First-principles data

formula, symmetry, system, theory, remark, result
reaction Ni(CH2CHCH2)Cp(g) + SiCl4(g) + 3 H2(g) → NiSi(s) + CpH(g) + CH3CHCH2(g) + 4 HCl(g), -, -, ωB97M-V with measured sublimation enthalpies and rev-vdW-DF2's formation energy of the solid, this method missed its lab check, 298 K reaction enthalpy 0.46 eV
h-BN-like bulk Al0.67Sc0.33N (layers kept flat) with 8.33% cation-site Hf and 8.33% anion-site C substitution, -, "fully relaxed, single Al28Sc16Hf4C4N44 SQS", DFT-r2SCAN, not checked against measurements, ΔE relative to wurtzite 79.1 meV per formula unit
AlN (aluminum nitride), -, "pair made of the N vacancy and Be on the Al site, charge +1, spin 1/2, about Cs symmetry, nucleus: Al with 3 N at 1.84 to 1.85 Å, with the most spin, mean of 2 alike", r2SCAN on HSE06 geometries, the isotropic part lacks core polarization, isotropic hyperfine parameter a for ²⁷Al 107 MHz; ²⁷Al dipolar hyperfine coupling b (A∥ = a_iso + 2b) 15.5 MHz
fluorinated wurtzite-phase ZnO(10-10) carrying 11.9 F/nm², -, "Cl atom (in BCl2; bonded to B; one of 2 alike) of reacted BCl3 (split into BCl2 (on O) and Cl (on Zn)), adsorbed at an areal density of 0.75/nm²", HSE06 ΔSCF on r2SCAN+rVV10 geometries, "its lab check passed, but had no case like this; the surface is metastable, as it has a lower form; other products may be lower", binding energy Eb of the chlorine 2p3/2 level with respect to the vacuum level of the surface without adsorbates (calibrated to one measured line) 206.52 eV
wet-etch step in which HF in water breaks the Si-O bond of the SiGe cluster model SiH2(GeH3)-OH, -, "3 additional explicit water molecules, 1 M etchant, associative mechanism", DLPNO-CCSD(T)/CBS//B3LYP-D4 plus ωB97M-V/SMD solvation, this method missed its lab check, Gibbs free energy of activation ΔG‡ at 25 °C for the greatest climb from the reactants or any previously reached minimum 71.2 kJ mol⁻¹; log10(k_Eyring/s⁻¹) per bond at 25 °C with 1 mol/L etchant 0.3
MoSi2 (molybdenum disilicide), #139, "antisite mixing between the sublattices, long-range order 0.76, with 1 for full order and 0 for random, initialized ferromagnetically, frozen ions, averaged over crystal directions", r2SCAN + Kubo-Greenwood on PBEsol geometries, "not checked against measurements; the true value may be far higher, owing to localization; the host has few or slow carriers, so it may be off severalfold; run without spin, though such a defect may be magnetic; this functional tends to overestimate metals' moments; relaxed without spin", residual resistivity ρ_↑ of the spin channel parallel to the initial magnetic moments 870 μΩ cm; spin-down residual resistivity (spin antiparallel to the initial moments) 870 μΩ cm
"OH/NH-terminated β-Si3N4(0001) (6.0 OH nm⁻², 6.0 NH nm⁻²)", -, "reaction O-H* + ZnEt2 → O-ZnEt* + C2H6 (first ligand exchange), surface cell area 1.50 nm²", r2SCAN+rVV10, -, d(H–C) at the TS (bond formed) 1.43 Å; d(Zn–O) at the TS (bond formed) 2.21 Å; TS bond length of the O–H bond that is cleaved 1.22 Å; TS bond length of the Zn–C bond that is cleaved 2.09 Å; lower bound on the imaginary vibrational wavenumber of the transition state 1189 cm⁻¹
substitutional nitrogen (N_O) with additional hydrogen near the a-HfO2/a-InGaZn4O7 heterointerface, -, distance from interface 1 into the amorphous InGaZn4O7: 6.7 Å, DFT-HSE06, one site in one model; a metastable level; the glass itself may hold the carrier; the passivant doesn't stay bonded at the defect; includes a wider rearrangement of the stack; an unsure charge correction; its depth differs with its charge; this method missed its lab check, "ε(+6/+5) − E_VBM, a-InGaZn4O7 2.23 eV"
α-cristobalite SiO2(101) with 4.9 single silanols per nm², -, "band of the twist of CH2 bonded to C and N (mixed with the twist of CH2 bonded to two C; the lower in wavenumber of 2 such; one mode per cell) at the reacting site after the step O-H* + SiMe3(NC4H8) → O-SiMe2(NC4H8)* + CH4, 1.6 nm² cell", DFT-PBEsol, not checked against measurements; the product may have lower forms, IIR per cell (E ⊥ surface) 1.1 km/mol
shorted MIM capacitor with Ru(0001) electrodes and a tetragonal (P42/nmc) HfO2(100) dielectric, -, "8 cation planes thick, clamped to the polar phase's lattice, pseudocubic indices, fourfold axis in the plane along the polar phase's long axis, hcp Ru strained to fit the film, abrupt single-domain model, at the wider of its two interfaces", r2SCAN+rVV10, not checked against measurements; the electrode is strained by up to 6.4%; the film's middle turned polar; the film reconstructed here, distance between the film's outermost cation plane and the first electrode plane 2.91 Å; Δz_buckling (first electrode layer) 0.82 Å; σ_Bader (electrode half next to the interface) 1.65 e/nm²; average Bader charge per O atom in the film's outermost O layer -1.18 e; height of the film's outermost O atom relative to its last cation plane 1.48 Å
"Ag/Au(111) (single adatom, B step, triangular microfacet)", -, -, r2SCAN+rVV10, this method missed its lab check on metal adatoms, "adatom adsorption energy at the lower step edge, referenced to the isolated atom (negative if bound) -3.137 eV"
bare Pt(111), -, "C atom (in C2H5Ga; bonded to 2 H, C and Ga) of reacted GaEt3 (split into C2H5Ga (on Pt) and 2 × C2H5 (on Pt)), coverage 0.94 per nm²", PBEsol ΔSCF on r2SCAN+rVV10 geometries, "its lab check passed, but had no case like this; other products may be lower", C 1s core-level binding energy relative to EF (calibrated against one experimental peak) 283.80 eV
interstitial H near the interface of amorphous Al2O3 on ZnO(11-20), -, "distance to interface 1 = 1.9 Å, in a-Al2O3, CN(O) = 1 at q = +1, CN(Al) = 1 at q = -1", DFT-HSE06, one site in one model; a metastable level; this method missed its lab check, "ε(0/-1) − E_VBM, ZnO 1.71 eV; Ec − E(0/-1), ZnO 0.82 eV; ε(0/-1) − E_VBM, a-Al2O3 1.55 eV; (0/-1) charge transition level below the CBM of amorphous Al2O3 3.89 eV"
monoclinic hafnia, -, "pair made of Ta on the Hf site and C on the O site, charge -2, spin 1/2, on the O site with 4 Hf at a mean 2.20 Å, about C1 symmetry, nucleus: Ta with 1 C at 2.03 Å and 6 O at 2.08 to 2.28 Å, part of the defect and with the most spin", DFT-HSE06, -, net spin within the atom's Voronoi cell 0.613 electrons; PAW-sphere s spin population of the atom 0.071 electrons; PAW-sphere p spin population of the atom 0.001 electrons; integrated d spin density inside the atomic PAW sphere 0.602 electrons; Nf↑ − Nf↓ in the atom's PAW sphere 0.001 electrons
"elementary step Rh(1,5-cyclooctadiene)(cyclopentadienyl)* → Rh(cyclo[CCHCHCHCH])(1,5-cyclooctadiene)* + H* over Rh(211)", -, "cod: 1,5-cyclooctadiene", harmonic transition-state theory on RPBE//rev-vdW-DF2, "an adsorbate's ring lies on the surface, and has nearly left its metal", "log10 of the reverse rate coefficient in s⁻¹ per surface site at 300 °C, for unit coverages of the reacting species -3.7"
rutile titania, -, "Fe on the Ti site, charge -1, spin 5/2, about D2h symmetry", DD-PBE0 on HSE06 geometries, -, integrated spin density summed over all Fe sites 4.18 electrons; integrated spin density summed over all O sites 0.69 electrons; integrated spin density summed over all Ti sites 0.13 electrons
SiC (silicon carbide), #186, "substitutional F on the C site at a pure-edge threading dislocation (b = a), polytype 4H, 1/3⟨11-20⟩(1-100) slip system, ξ = [0001], minimum-energy core among those found, linear defect density of 1 per 10.1 Å", DFT-r2SCAN, this method missed its lab check in Si; may not be converged with the cell's size; a better reconstructed core would probably bind less, "Eb to the dislocation (Eb > 0 attractive), EF at midgap, q_core = 0, q_bulk = +1 5.48 eV; Eb to the dislocation (q = +1, Eb > 0 attractive) 5.06 eV; Eb to the dislocation (q = 0, Eb > 0 attractive) 6.62 eV"
GaN (gallium(III) nitride), -, "pair made of the N vacancy and Fe on the Ga site, overall spin moment 4 μB when the defect charge is 0, 3 μB when it is -1", DFT-r2SCAN, such values missed their lab check, "relaxation energy in charge state 0, from the equilibrium geometry of charge state -1 0.71 eV; Huang–Rhys S of the final charge state 0 after a vertical transition at the geometry of charge state -1 26; energy of the effective phonon mode at charge 0, 1D configuration coordinate for the 0/-1 transition 23 meV; relaxation energy in charge state -1, from the equilibrium geometry of charge state 0 0.73 eV; Huang–Rhys S of the final charge state -1 after a vertical transition at the geometry of charge state 0 23; energy of the effective phonon mode at charge -1, 1D configuration coordinate for the 0/-1 transition 28 meV"
bare GaAs(110), -, "surface Ga atom (bonded to 3 As, and to P of the adsorbate; 0.5 Å below the adsorbate-free surface's top heavy atom) beside intact adsorbed PH3, coverage 0.74 per nm²", r2SCAN+rVV10, -, shortest Ga-As bond distance 2.43 Å; d_max(Ga–As) 2.45 Å; distance from surface Ga to the bonded P atom of the adsorbate 2.48 Å
clean alpha-Al2O3 (0001), -, "band of the Al-O stretch of O bonded to three Al and Hf (mixed with the motion of the slab's own bonds; antisymmetric Al-O stretch of O bonded to two Al and Hf; one mode per cell) at the reacting site before the step HfCl3* → HfCl2* + Cl* (earlier: HfCl4 dissociates at its bond to Cl), 1.4 nm² supercell", DFT-PBEsol, "not checked against measurements; other bonds also changed, which the equation doesn't show; less sure, as it couples to atoms that were held", IIR per cell (E ⊥ surface) 21 km/mol
the reaction Ni(CH2CHCH2)2* → Ni(CH2CHCH2)(CH2CCH2)* + H* on Ni-terminated δ-Ni2Si(100) (axes b < a < c) precovered with 5.7 Cl per nm², -, 1.05 nm² cell, rev-vdW-DF2, "the layer rearranges into a higher form than its reference, and a lower one may exist; DFT didn't follow the whole path", "r(C···H) of the scissile bond in the transition structure 1.71 Å; rigid-slab imaginary frequency at the first-order saddle point, given as a positive number 797 cm⁻¹; Bader charge on the adsorbate in the transition state (net) -0.43 e; ZPE correction to Ea,fwd -0.15 eV"
a-In–Ga–Zn–O with cation ratio In:Ga:Zn = 3:2:1, -, "In atom (bonded to 6 O; 2.12 Å from the defect) at an O vacancy (charge +2; the missing O was bonded to 2 In, 1 Ga and 1 Zn; nearest metals Ga at 2.0 Å, In at 2.1 Å, Zn at 2.2 Å, In at 2.2 Å and In at 3.4 Å)", HSE06 on r2SCAN geometries, "such values missed their lab check, which had only other elements; a learned potential made the glass", ¹¹⁵In NMR quadrupolar coupling parameter C_Q -195 MHz
amorphous GaZnO_x (Ga/Zn = 5/1), -, "Ga atom (bonded to 5 O; to 4 O without the defect; 3.33 Å from the defect) at interstitial H (charge -1; as a hydroxyl; nearest metals Zn at 2.5 Å, Ga at 2.5 Å, Ga at 2.5 Å, Ga at 2.6 Å and Ga at 2.8 Å)", HSE06 on r2SCAN geometries, such values missed their lab check; a learned potential made the glass; metals trap two of the electrons; includes a lasting rearrangement of the glass, ⁷¹Ga C_Q 8.9 MHz
tetragonal STO, -, "Au on the Ti site, charge -1, atom: Au with 6 O at 1.99 to 2.34 Å, part of the defect", DFT-r2SCAN, -, QTAIM atomic charge of Au in the ground state 1.22 e
(100) LiF, -, "ligand transfer F* + SiBr(CH3)3 → Br* + SiF(CH3)3, which hands Br to a top Li atom (originally bonded to 5 F), surface unit cell of 1.18 nm²", r2SCAN+rVV10, -, net Bader charge on the reacting Li atom at the saddle point 0.91 e; net Bader charge on the reacting F atom at the saddle point -0.92 e; net Bader charge on the reacting Si atom at the saddle point 2.90 e; net Bader charge on the reacting Br atom at the saddle point -0.73 e
Al(CH3CH(CH2)CH3)3 adsorbed on Al/Sc-terminated Al3Sc(111) precovered with 3.4 N(CH3)2 per nm², -, 2.03 nm² surface supercell, rev-vdW-DF2, this method missed its lab check on clean surfaces, ΔE_ads (negative for stable adsorption) -0.46 eV
Ti3SiC2 (titanium silicocarbide), #194, "Re on the Ti site, lowest-energy inequivalent site", PBEsol on r2SCAN geometries, not checked against measurements, dissolution energy of Re with elemental bulk Re and Ti as reference states 1.46 eV
"La,Ta co-doped antipolar orthorhombic Pbca Hf0.5Zr0.5O2 with 6.25% La and 6.25% Ta on the cation sites", -, "polar-phase (001) in-plane lattice, ε∥ = 0%, this phase in its lowest-energy epitaxial orientation, single quasirandom Hf14Zr14La2Ta2O64 supercell", DFT-PBEsol, not checked against measurements, film energy relative to the polar orthorhombic phase (Pca2_1) film -11.7 meV per formula unit
a-In–Ga–Zn–O with cation ratio In:Ga:Zn = 4:1:1, -, "In atom (bonded to 6 O at 2.09 to 2.45 Å), defect-free, melt-quenched sample 5", HSE06 on r2SCAN geometries, "such values missed their lab check, which had only other elements; a learned potential made the glass", ¹¹⁵In NMR quadrupolar coupling parameter C_Q -221 MHz
reaction Ru(hfac)2(CO)2* → Ru(hfac)(CO)2* + hfac* on Ru(0001) precovered with 0.6 hfac per nm², -, "1.59 nm² cell, hfac: hexafluoroacetylacetonate", harmonic transition-state theory on optB88-vdW//rev-vdW-DF2, "the same calculation in rev-vdW-DF2 missed its lab check on clean surfaces' barriers; an adsorbed state may be short-lived; DFT didn't follow the whole path; may be too fast, as any rise to the separated fragments isn't counted", log10 of the forward rate coefficient in s⁻¹ at 200 °C 1.6; log10 of the forward rate coefficient in s⁻¹ at 300 °C 3.8; log10 of the forward rate coefficient in s⁻¹ at 400 °C 5.3
a bilayer of PtSSe (Se-Pt-S from the bottom) on PtSe2 in AbC BaC stacking, -, "sites lettered from the bottom, anions in capitals, strained to a common lattice", HSE06 on r2SCAN+rVV10 geometries, not checked against measurements, "valence-band maximum (VBM) energy referenced to the upper vacuum level, at a fraction 0.24 of the path from Γ to K -6.506 eV; layer 1 character of the valence-band maximum (bottom layer = 1) 53 %; layer 2 character of the valence-band maximum (bottom layer = 1) 47 %; lowest conduction-band energy referred to the vacuum above (at 0.50 of the way from the zone centre to M) -5.057 eV; layer-projected weight of the conduction band minimum (CBM) on layer 1 from the bottom 61 %; layer-projected weight of the conduction band minimum (CBM) on layer 2 from the bottom 39 %"
Cr at the Σ5 (210)/[001] symmetric tilt GB in body-centred cubic Mo, -, 0.89 nm² per solute atom, DFT-PBEsol, only its sign in r2SCAN was checked against measurements; the fracture surfaces are metastable, "Rice-Wang change in cleavage work per impurity atom (negative when embrittling), impurity at its minimum-energy site on either cleaved surface 0.22 eV"